1. Cs2AgYCl6 in Fm-3m: DFT (PBE) static dielectric constant 12
2. tetragonal GaAgS<sub>2</sub>, started as Cc: DFT (PBEsol) (remark: doubtful) static dielectric constant 10 [measured: static permittivity 8.37 (chalcopyrite)]